Simulation summary

r2SCAN+U predicts that FeNi2O6Ta (R3, No. 146) has a magnetization M of 0.00 μB/atom.